Computed values

LiInUBr6 (P-31c) by r²SCAN+U → ΔEf -1.5 eV atom⁻¹
LaYAc2O6 (P21/c, no. 14) by DFT-r2SCAN → ΔEf -3.7 eV atom⁻¹